Simulation summary

Neutral V_Se (site 4 of 5) in ordered TiPtSe2.5Te1.5 [P3m1] (36-atom cell, from the pure elements) was studied in rVV10, where its formation energy E_f equals 1.4 eV.